First-principles data

pseudomorphic Si0.5Ge0.5 on Si(001), interstitial H (charge -1; 0.5 Å into the Si from the interface; nearest its centre are H at 0.0 Å, Si at 1.6 Å and Si at 2.5 Å) in a stack | PBEsol on HSE06 geometries (remark: atoms' shifts narrowly missed their lab check; one small model of the interface) | defect-induced Ge 2p core-level binding-energy shift without final-state effects, for an individual atom 4.2 Å from the defect centre: -0.52 eV | initial-state ΔBE(Ge 2p) due to the defect (avg. of 2 atoms, 4.4 Å from defect center): -0.18 eV | initial-state ΔBE(Si 2p) due to the defect (avg. of 2 atoms, 4.4 Å from defect center): -0.21 eV | defect-induced Si 2p core-level binding-energy shift without final-state effects, for an individual atom 4.5 Å from the defect centre: -0.21 eV
HfO2/SiO2 on (001) Si0.75Ge0.25 coherently strained to silicon, Si dangling bond (backed by one Ge, one O and one Si) with added OH (charge 0; 0.2 Å into the amorphous SiO2 from the Si0.75Ge0.25/SiO2 interface at the channel's upper face; nearest its centre are O at 0.5 Å, H at 1.0 Å and Si at 1.3 Å) in a stack | PBEsol on HSE06 geometries (remark: atoms' shifts narrowly missed their lab check; one small model of the interface; the alloy is an ordered stand-in) | defect-induced Ge 2p core-level binding-energy shift without final-state effects, for an individual atom 4.8 Å from the defect centre: -0.02 eV
SiO2/Si0.75Ge0.25(001) strained to Si, Si vacancy (charge -2; 8.9 Å into the Si0.75Ge0.25 from the interface; nearest its centre are Si at 1.2 Å, Si at 2.1 Å and Si at 2.1 Å) in a stack | PBEsol on HSE06 geometries (remark: atoms' shifts narrowly missed their lab check; one small model of the interface; the alloy is an ordered stand-in) | defect-induced Ge 2p core-level binding-energy shift without final-state effects, for an individual atom 3.9 Å from the defect centre: -0.60 eV | defect-induced Si 2p core-level binding-energy shift without final-state effects, for an individual atom 4.4 Å from the defect centre: -0.44 eV
SiO2-on-germanium system with (001) substrate orientation, Ge dangling bond (backed by two Ge and one O) with P in place of the Ge (charge 0; 0.6 Å into the Ge from the interface; nearest its centre are P at 0.0 Å, O at 1.6 Å and Ge at 2.4 Å) in a stack | PBEsol on HSE06 geometries (remark: atoms' shifts narrowly missed their lab check; one small model of the interface) | defect-induced Ge 2p core-level binding-energy shift without final-state effects, for an individual atom 3.7 Å from the defect centre: -0.01 eV | defect-induced O 1s core-level binding-energy shift without final-state effects, for an individual atom 3.8 Å from the defect centre: 0.02 eV | defect-induced O 1s core-level binding-energy shift without final-state effects, for an individual atom 3.9 Å from the defect centre: 0.24 eV | initial-state Ge 2p core-level shift (CLS) in binding energy due to the defect for a single atom at 4.0 Å from its centre (lower in value of 2 inequivalent sites there): -0.02 eV | initial-state contribution to the defect-induced Ge 2p binding-energy shift ΔEB of an individual atom 4.0 Å from the defect center (algebraically higher of 2 distinct shifts at that distance): 0.04 eV | initial-state ΔBE(Ge 2p) due to the defect (avg. of 2 atoms, 4.1 Å from defect center): 0.01 eV
GeO2-on-germanium system with (001) substrate orientation, interstitial H (charge 0; spin moment 1 μB; 3.7 Å into the amorphous GeO2 from the interface; nearest its centre are H at 0.0 Å, O at 1.0 Å and O at 1.8 Å) in a stack | PBEsol on HSE06 geometries (remark: atoms' shifts narrowly missed their lab check; one small model of the interface; the H stays a proton, with its electrons on the stack's own atoms) | defect-induced Ge 2p core-level binding-energy shift without final-state effects, for an individual atom 3.1 Å from the defect centre: -0.49 eV | defect-induced O 1s core-level binding-energy shift without final-state effects, for an individual atom 3.1 Å from the defect centre: 0.21 eV | defect-induced Ge 2p core-level binding-energy shift without final-state effects, for an individual atom 3.2 Å from the defect centre: 0.20 eV | defect-induced Ge 2p core-level binding-energy shift without final-state effects, for an individual atom 3.3 Å from the defect centre: 0.09 eV | initial-state ΔBE(O 1s) due to the defect (avg. of 2 atoms, 3.3 Å from defect center): 0.10 eV | defect-induced O 1s core-level binding-energy shift without final-state effects, for an individual atom 3.5 Å from the defect centre: -0.02 eV